| Compound | Space group | Case | Functional | Result |
|---|---|---|---|---|
| TaGe2 | P6222 | (0001) surface, 9.0 Å film | PBE | electronic DOS in a window of about ±0.2 eV centered on the Fermi energy 0.798 states/eV per atom |
| Ni3S2 | - | (10-11)-cut slab, ca. 8 Å thick, outermost nickel exchanged for chromium | LDA | electronic DOS in a window of about ±0.2 eV centered on the Fermi energy 0.609 states/eV per atom; spin polarisation of the electronic states near the Fermi level 12.60 %; maximum atom-resolved spin moment 2.844 μ_B |
| rock-salt NiH | - | - | WC | electronic DOS in a window of about ±0.2 eV centered on the Fermi energy 0.418 states/eV per atom; ⟨vF⟩ 4.122 10⁵ m/s |
| GaAuPAs | R3m, no. 160 | (11-20) face, slab thickness = 3.9 Å | PBEsol | electronic DOS in a window of about ±0.2 eV centered on the Fermi energy 0.418 states/eV per atom |
| Al2Ti | - | (010)-cut slab, ca. 12 Å thick, outermost aluminum exchanged for silicon | PBEsol | electronic DOS in a window of about ±0.2 eV centered on the Fermi energy 0.543 states/eV per atom |
| hexagonal close-packed Ru | - | (0001) face, slab thickness = 4.3 Å | PBE | electronic DOS in a window of about ±0.2 eV centered on the Fermi energy 1.397 states/eV per atom |
| rock-salt ZrN | Fm-3m | - | r²SCAN | electronic DOS in a window of about ±0.2 eV centered on the Fermi energy 0.323 states/eV per atom; ⟨vF⟩ 10.51 10⁵ m/s |
| L10 PtCo | - | (110) face, slab thickness = 3.8 Å | PBE | electronic DOS in a window of about ±0.2 eV centered on the Fermi energy 1.412 states/eV per atom; spin polarisation of the electronic states near the Fermi level -72.74 %; maximum atom-resolved spin moment 2.097 μ_B |
| Hf2Mo2CN | Cmmm | (100) surface, 3.5 Å film | PBEsol | electronic DOS in a window of about ±0.2 eV centered on the Fermi energy 0.878 states/eV per atom |
| WP | P-6m2 | (11-20) surface, 8.0 Å film | PBEsol | electronic DOS in a window of about ±0.2 eV centered on the Fermi energy 0.757 states/eV per atom |
| 3C-Ag | - | (001) face, slab thickness = 12.2 Å | PBEsol | electronic DOS in a window of about ±0.2 eV centered on the Fermi energy 0.278 states/eV per atom |
| Mo2Ti2CN | I-4m2, no. 119 | (100) face, slab thickness = 4.2 Å | PBEsol | electronic DOS in a window of about ±0.2 eV centered on the Fermi energy 0.787 states/eV per atom |